Task: estimate the rev-vdW-DF2 result for MoOBr<sub>2</sub> adsorbed on the Mo(110) surface (remark: this method missed its lab check; some starts fell apart, so it may be short-lived).
Answer: adsorption energy (negative if bound) -5.26 eV and formation energy (against Mo(s), HBr(g), H2O(g) and H2(g)) -4.33 eV

Q: What does r2SCAN with HSE06 band edges give for an Au<sub>i</sub> center in GaInZnO<sub>4</sub> in R3m, No. 160 (remark: a lower state may be missing; the guest may have taken a host atom's site; an unsure finite-size correction)?
A: The zero phonon line (electron capture at charge +3) is 1.79 eV, the relaxation energy (electron capture at charge +3) is 1.15 eV, the mean phonon energy (electron capture at charge +3) is 42 meV, the lower bound on the Huang Rhys factor (electron capture at charge +3) is 27.1, the classical barrier to nonradiative capture (electron capture at charge +3) is 0.09 eV and the emission width at 300 K (electron capture at charge +3) is 0.63 eV.

Q: What does rev-vdW-DF2//r2SCAN+rVV10 give for the reaction [C2H5O]* + Hf(NMe2)4 → NMe2* + [C2H5O]Hf(NMe2)3 (Hf(NMe2)4 = tetrakis(dimethylamido)hafnium) at a full inhibitor layer of ethanol (bound by EtOH → C2H5O* + ½ H2; 6.7 per nm²), less one molecule per cell, on clean TiN(100) (slab cell with a surface area of 1.78 nm²) (remark: not checked against measurements)?
A: The transition-state energy (relative to the separated reactants) is 2.20 eV and the activation barrier (from the adsorbed state) is 2.78 eV.

Q: What does LAK + Boltzmann transport with a constant relaxation time give for MgRh6P4 in P-6m2 (r2SCAN structure) (remark: the same calculation in r2SCAN missed its lab check on Hall coefficients for a constant mean free path; the mean Hall coefficient's sign depends on the scattering that is assumed)?
A: The ordinary weak-field Hall coefficient at 295 K (negative if electron-like) (field along a) is -4.43 ×10⁻¹⁰ m³/C, the ordinary weak-field Hall coefficient at 295 K (negative if electron-like) (field along c) is 0.223 ×10⁻¹⁰ m³/C and the ordinary weak-field Hall coefficient at 295 K (negative if electron-like) (averaged over directions) is -2.88 ×10⁻¹⁰ m³/C.

Task: estimate the RPBE//rev-vdW-DF2 result for the reaction Ta(NH3)Br5* → Ta(NH3)Br4* + Br* on N-terminated ε-TaN(10-11) (remark: the saddle is mainly another motion than the bond's breaking; the top lies below the separated reactants or products).
Answer: activation barrier from the adsorbed reactant -0.12 eV

Q: What does HSE06 (relaxed in HSE06) give for an O vacancy in amorphous In-Ga-Zn oxide (In:Ga:Zn = 1:3:2) (mean over sites) (remark: a learned potential made the glass; not checked against measurements)?
A: The lowest single-hop barrier (charge +2, the vacancy moves) is 0.64 eV.

Task: estimate the RPBE result for substitutional P on the Ti site at the coherent C54 TiSi<sub>2</sub>(001)/O-terminated α-quartz SiO<sub>2</sub>(0001) interface (one solute atom per 0.59 nm², matched at 1:1 surface cells, rotated by 0.1°, SiO<sub>2</sub> strained by -2.9% and -3.4%, with a the shortest axis and c the longest) (remark: not checked against measurements; an idealized interface, with no sites tried inside the SiO2; the solute relaxes over 1 Å off that site).
Answer: segregation energy from a substitutional site in bulk TiSi2 (negative if bound) (most stable site) -2.23 eV

Task: estimate the binary-encounter-Bethe (BEB) theory on Hartree-Fock orbitals with an ωB97M-V threshold result for gaseous MoCp2Me2 (name: bis(cyclopentadienyl)dimethylmolybdenum) (remark: not checked against measurements; Hartree-Fock's electronic state may differ from DFT's).
Answer: total electron-impact ionization cross section at 50 eV 32.5 Å², total electron-impact ionization cross section at 70 eV 34.1 Å², total electron-impact ionization cross section at 100 eV 33.0 Å², total electron-impact ionization cross section at 200 eV 25.9 Å², total electron-impact ionization cross section at 500 eV 15.1 Å² and total electron-impact ionization cross section at 1000 eV 9.15 Å²

Task: estimate the PBEsol (partly with r2SCAN force constants) + T-matrix and Boltzmann transport result for an Al<sub>C</sub> center in 3C-SiC in F-43m, No. 216 (defect charge +1, spin moment 2 μ<sub>B</sub>, phonon-electron scattering not included) (remark: the same calculation in r2SCAN missed its lab check on dopants that give free carriers; the defect's scattering is probably a little low; leaves out scattering by the defect's spin or reorientation; may not be converged in the phonon mesh; rough, as it's largely extrapolated to long waves; rough, as its electronic state depends on the k-points; sensitive to a small gap between the defect's levels).
Answer: lattice thermal conductivity at 300 K (1e21 defects/cm³) 63.6 W/(m K)

Q: What does DD-RSH-CAM give for a Mo<sub>Dy</sub> center in Dy<sub>2</sub>O<sub>3</sub> in Ia-3, No. 206 (lattice site of multiplicity 8 and Wyckoff letter a, bonded to 6 O, bond lengths averaging 2.28 Å)?
A: The distance from the Mo atom to its nearest neighbour, O (charge +3) is 1.91 Å, the displacement of the Mo atom from the lattice site (charge +3) is 0.00 Å, the distance from the Mo atom to its nearest neighbour, O (charge +2) is 1.98 Å, the displacement of the Mo atom from the lattice site (charge +2) is 0.00 Å, the distance from the Mo atom to its nearest neighbour, O (charge +1) is 2.03 Å and the displacement of the Mo atom from the lattice site (charge +1) is 0.00 Å.

Task: estimate the ωB97X-D3(BJ) result for the post-reaction complex for the gas-phase ligand metathesis Al(CH<sub>3</sub>)<sub>2</sub>Cl + Al(C<sub>2</sub>H<sub>5</sub>)<sub>3</sub> → Al(C<sub>2</sub>H<sub>5</sub>)(CH<sub>3</sub>)Cl + Al(C<sub>2</sub>H<sub>5</sub>)<sub>2</sub>(CH<sub>3</sub>) (singlet state).
Answer: entropy at 298 K and 1 bar relative to the separated reactants -204.0 J/(mol K), Al-Al distance (additional bond between the two reactants) 2.78 Å, Al-Al Mayer bond order (additional bond between the two reactants) 0.12, Cl-Al distance (additional bond between the two reactants) 2.29 Å, Cl-Al Mayer bond order (additional bond between the two reactants) 0.61 and total Hirshfeld charge on the first reactant's atoms 0.12 e

Q: What does r2SCAN+rVV10 give for a neutral N atom on Si's site in 4H-SiC(0001):H surface (lateral cell size 0.98 nm²) (remark: charges from the smooth valence density)?
A: The Bader charge of the N atom (in the top atomic layer, without that site's H) is -0.74 e.

Task: estimate the optB88-vdW//rev-vdW-DF2 result for Si<sub>3</sub>H<sub>8</sub>* ⟶ SiH<sub>3</sub>SiHSiH<sub>3</sub>* + H* at the Si-terminated (011) facet of RhSi (MnP structure type, lattice constants b < a < c) (remark: the same calculation in rev-vdW-DF2 missed its lab check; it probably has a faster way to split).
Answer: activation barrier from the adsorbed reactant 0.59 eV and energy of the transition state relative to the gas-phase reactant -0.29 eV

Task: estimate the r2SCAN+rVV10 result for a surface O atom (bonded to 2 Al, and to Si of the adsorbate; accepting an H bond from O; 0.1 Å above the adsorbate-free surface's top heavy atom) beside the adsorbed product of the step O-H* + SiH2(NHtBu)2 → O-SiH2(NHtBu)* + tBuNH2 on hydroxylated α-Al<sub>2</sub>O<sub>3</sub>(0001) surface with 15.3 bridging OH groups per nm² (adsorbate coverage of 0.73 per nm²) (remark: the product may have lower forms).
Answer: shortest bond length O-Al 1.84 Å, longest bond length O-Al 2.01 Å, bond length O-Si (to the adsorbate) 1.63 Å and hydrogen-bond length from H to its acceptor (accepted from O) 2.23 Å

Q: What does transition-state theory on optB88-vdW//r2SCAN+rVV10 give for HfCl4 adsorbed on a full inhibitor layer of acetic acid (bound by AcOH → C2H3O2* + ½ H2; 7.6 per nm²) on bare Ru(0001) (1.57 nm² cell) (remark: not checked against measurements; with estimated vibrations)?
A: The log10 of the rate constant of molecular desorption in s⁻¹ (150 °C) is 12.2 and the log10 of the rate constant of molecular desorption in s⁻¹ (250 °C) is 13.0.

Q: What does r2SCAN+rVV10 give for the band of the scissor of AsH2 bonded to Ge (one mode per cell) at the reacting site after the step AsH3(g) → AsH2* + H* (at the two atoms of one dimer (bare Ge and bare Ge)) on otherwise H-covered Si(001)-2×1 (2.4 nm² cell) (remark: the product may have lower forms)?
A: The harmonic wavenumber is 975 cm-1 and the harmonic wavenumber with D in place of H is 694 cm-1.

Q: What does r2SCAN ΔSCF on r2SCAN+rVV10 geometries give for a surface Al atom (bonded to 6 Ru and 3 Al, and to 2 C and Co of the adsorbate; 0.2 Å below the adsorbate-free surface's top heavy atom) beside intact adsorbed dicobalt hexacarbonyl tert-butylacetylene on clean RuAl(110) (adsorbate coverage of 1.00 per nm²) (remark: its lab check passed, but had no case like this; at best metastable, as a reacted form is lower)?
A: The core-level Al 2p3/2 binding-energy shift (relative to the substrate's own line) is 0.70 eV, the initial-state part of the Al 2p3/2 shift (relative to the substrate's own line) is 0.71 eV and the final-state (screening) part of the Al 2p3/2 shift (relative to the substrate's own line) is -0.01 eV.

Q: What does BEEF-vdW on rescaled rev-vdW-DF2 geometries give for As in place of one Co atom in the top plane of the ferromagnetic Co(0001) surface (remark: the same calculation in rev-vdW-DF2 missed its lab check on pure metals)?
A: The substitution energy (As taken from gaseous AsH3 minus 3/2 H2, Co returned to ferromagnetic solid Co) is -2.00 eV and the segregation energy (from the like site 4.0 Å deep, negative if this site is favored) is -1.38 eV.

Q: What does PBEsol ΔSCF on HSE06 geometries give for the mean line of the regular Si atoms inside the 4H-SiC in a stack of Al2O3 on 4H-SiC(0001) (remark: one small model of the interface)?
A: The core-level Si 2p binding energy (from the valence band maximum of 4H-SiC, calibrated to one measured line) is 99.81 eV.

Q: What does r2SCAN on r2SCAN+rVV10 geometries give for a surface Al atom (bonded to 6 Al, and to Cl of the adsorbate; 0.4 Å above the adsorbate-free surface's top heavy atom) beside adsorbed atomic Cl on adsorbate-free Al(111) (adsorbate coverage of 0.91 per nm²)?
A: The Bader charge of Al (ground state) is 0.83 e and the Bader charge of Al (with the core hole, counting its charge) is -0.37 e.

Task: estimate the transition-state theory on rev-vdW-DF2//r2SCAN+rVV10 result for the reaction OH* + Hhfac → hfac* + H2O (Hhfac = hexafluoroacetylacetone (enol)) on a-HfO<sub>2</sub> slab with 6.7 surface OH per nm² (1.19 nm² supercell, gas pressure 10 Pa) (remark: this method missed its lab check on sticking probabilities; one patch of a glass that a learned potential made; other bonds change too; with estimated vibrations).
Answer: log10 of the reverse rate constant in s⁻¹ (250 °C) 6.3

Task: estimate the r2SCAN on HSE06 geometries result for a La<sub>Zr</sub> center in baddeleyite (ZrO<sub>2</sub>) (charge +1, spin 1, about C1 symmetry, nucleus: La with 7 O at 2.32 to 2.42 Å, part of the defect, 2.35 Å from the atom with the most spin) (remark: a lower, rearranged state exists).
Answer: net spin on the atom (in its Voronoi cell) 0.039 electrons

Task: estimate the r2SCAN result for Ta on Ge's site in rutile GeO2 in P42/mnm.
Answer: unpaired electrons (charge +1) 0.0 and unpaired electrons (charge 0) 1

Task: estimate the r2SCAN+rVV10 with HSE06 band edges result for a Hf<sub>Bi</sub> center in BiSbTe<sub>3</sub> in P2/m, No. 10 (ordered compound, μ<sub>i</sub> set to the pure elements) (remark: an unsure finite-size correction; not checked against measurements).
Answer: formation energy with Fermi level in mid gap -1.70 eV and most stable charge with Fermi level in mid gap 1 e